Task: estimate the r²SCAN+rVV10//rev-vdW-DF2 result for solid In(CH2tBu)(acac)(Me) (CH2tBu has SMILES CC(C)(C)[CH2-]) (molecular crystal, space group P21/c, 4 formula units per primitive cell) (remark: the same calculation in rev-vdW-DF2 missed its lab check on differences between like compounds; melting and decomposition are ignored).
Answer: log10 of the vapor pressure in Pa (25 °C) -1.9, log10 of the vapor pressure in Pa (75 °C) 0.9, log10 of the vapor pressure in Pa (125 °C) 3.0 and sublimation temperature at a vapor pressure of 1 Torr 375 K